Calculated properties

formula & space group & case & theory & remark & result \\
\hline
FeAs4 & C2/m & (001) surface, 4.6 Å film & PBEsol+DMFT & - & long-time d-shell moment in the paramagnet (maximum over sites) 0.618 Bohr magnetons; largest instantaneous d-shell moment m$_{inst}$ 1.726 Bohr magnetons; quasiparticle mass renormalisation 1.617 \\
Fe$_2$Co$_2$Al$_7$ (1 0 0) & C2/m, No. 12 & 8.9 Å thick film & HSE03 & - & calculated band gap 0.00 eV \\
CaYNi$_2$As$_2$ & P6$_3$/mmc, No. 194 & neutral $\mathrm{Y_{Ca}}$ center, simulation box of 36 atoms & r²SCAN & - & average outward relaxation of the first-neighbor shell around the defect -0.035 Å; max. displacement of host atoms 0.051 Å \\
Ge$_2$Sb$_4$STe$_7$ & Cm, No. 8 & neutral $\mathrm{V_{Te}}$ center (site 5 of 7), pure-element reservoirs, 42-atom supercell & rVV10 & - & ΔE$_f$ 1.46 eV \\
Rb2CaCl2I2 & I4/mmm & - & OFR2 & - & hole effective mass (harmonic mean over directions) 1.434 m_e \\
ordered CdS$_{0.5}$Se$_{0.5}$ & I-42d, No. 122 & - & revTPSS & doubtful: it includes the strain energy of another functional's geometry & formation energy from the elements -0.55 eV/atom \\
Mg$_2$Zn$_3$Se$_2$Te$_3$ & R3m, No. 160 & - & HISS+SOC & - & calculated band gap 1.62 eV \\
Y$_5$ScAl$_4$ (1 1 0) & P4/mmm, No. 123 & 10.1 Å thick film & r²SCAN+SOC & - & electron work function 3.36 eV \\
Zr$_4$CoAg (1 1 0) & P4/mmm, No. 123 & 6.8 Å thick film & HSE06 & - & DOS near E$_F$ (about ±0.2 eV) 0.598 states/eV per atom; maximum local spin moment 1.814 Bohr magnetons \\
CoIn & P6/mmm, No. 191 & $\mathrm{Mg_{In}}$ center (site 2 of 2), 1/18 substitution & PBEsol & - & substitution energy E$_{sub}$ 0.18 eV \\
AgCu$_3$Al$_3$ (11-20) & R3m, No. 160 & 6.9 Å thick film & r²SCAN & - & electron work function 4.21 eV \\
Ni$_2$Ag$_2$In$_5$Bi & P3m1, No. 156 & - & r²SCAN & - & a-axis lattice constant 4.537 Å; unit-cell edge length c 11.87 Å \\
ZrVGe & I4/mmm, No. 139 & - & r²SCAN & - & DOS near E$_F$ (about ±0.2 eV) 0.495 states/eV per atom \\
SrZnIn$_2$Sn (1 0 0) & I4mm, No. 107 & 4.7 Å thick film & HSE06 & doubtful & DOS near E$_F$ (about ±0.2 eV) 0.494 states/eV per atom \\
GaAl$_3$PAs$_3$ & Pmm2, No. 25 & $\mathrm{Hg_{Ga}}$ center, 1/4 substitution & PBEsol & doubtful & substitution energy E$_{sub}$ 1.57 eV \\
Cs$_2$AsP$_2$ & C2/m, No. 12 & - & PBEsol+D3(BJ) & doubtful: the cell and its end members may not have kept one structure & mixing enthalpy with respect to Fmmm Cs$_2$As$_3$ and Fmmm Cs$_2$P$_3$ 21.45 meV atom⁻¹ \\
Ti$_3$Rh$_2$In$_3$ & P-62m, No. 189 & $\mathrm{Nb_{Ti}}$ center, 1/9 substitution & r²SCAN+D3(BJ) & - & substitution energy E$_{sub}$ 0.86 eV \\
CdSn$_4$Te$_5$ (1 1 0) & I4, No. 79 & 13.9 Å thick film & HSE06 & - & ionization potential 4.44 eV \\
FeAuSb$_4$ (1 1 0) & P2/m, No. 10 & 6.3 Å thick film & PBEsol & - & surface energy 0.64 J m⁻² \\
Cs$_4$Cu$_2$SbBi & Amm2, No. 38 & neutral $\mathrm{Sb_{Bi}}$ center, simulation box of 32 atoms & DD-RSH-CAM & - & calculated widest gap in the density of states around E$_F$ 1.972 eV; calculated electronic gap between occupied and empty levels 1.972 eV \\
Nb$_2$W$_5$ & R-3m, No. 166 & - & SevenNet-0 (machine-learned potential) & - & C$_{44}$ 39.11 GPa; VRH Poisson's ratio 0.420; polycrystalline longitudinal sound velocity 4.660 km/s; transverse sound velocity v$_t$ of the polycrystalline aggregate 1.727 km/s; Debye characteristic temperature from elastic data 228.2 K \\
Sr$_2$IrPt$_3$Ge$_4$ & C222, No. 21 & $\mathrm{La_{Sr}}$ center, 1/6 substitution & PBEsol & - & substitution energy E$_{sub}$ -0.87 eV \\
SiBiTe$_3$ & - & sheet & HSE06 & - & calculated widest gap in the density of states around E$_F$ 1.923 eV; calculated electronic gap between occupied and empty levels 1.923 eV \\
ScWCr$_4$ & F-43m, No. 216 & - & vdW-DF3-opt2 & - & DOS near E$_F$ (about ±0.4 eV) 0.732 states/eV per atom \\
LaCu3S3 & R-3 & Se substituting for S, 1 in 12 & r²SCAN & - & calculated widest gap in the density of states around E$_F$ 1.378 eV; calculated electronic gap between occupied and empty levels 1.378 eV \\
WMoSSe$_3$ & P2$_1$/m, No. 11 & sheet, N = 4 layers & optB86b-vdW & - & ionization potential 5.01 eV \\
ordered LaIn$_{0.5}$Ga$_{0.5}$ (1 1 0) & Fm-3m, No. 225 & 10.8 Å thick film & r²SCAN+D3(BJ)-ATM & - & electron work function 2.79 eV \\
Ti$_4$VGa$_5$ (1 0 1) & P4/mmm, No. 123 & 8.1 Å thick film & r²SCAN & doubtful & calculated band gap 0.00 eV \\
La$_2$RuFeSi$_4$ (0 1 0) & Amm2, No. 38 & 8.4 Å thick film & PBEsol & - & DOS near E$_F$ (about ±0.2 eV) 0.768 states/eV per atom; spin polarization near the Fermi level -24.60 %; maximum local spin moment 1.521 Bohr magnetons \\
CsAuC$_2$ & C2/m, No. 12 & - & HSE06 & - & mean atomic volume 30.5 Å3/atom \\
HfZr$_3$NbN$_5$ & Cm, No. 8 & $\mathrm{O_{N}}$ center (site 5 of 5), 1/15 substitution & MACE-MPA-0 (machine-learned potential) & - & substitution energy E$_{sub}$ -1.55 eV \\
Nb$_6$ZrV$_2$Cr$_3$ & Cmmm, No. 65 & - & SOGGA11 & - & DOS near E$_F$ (about ±0.4 eV) 1.341 states/eV per atom \\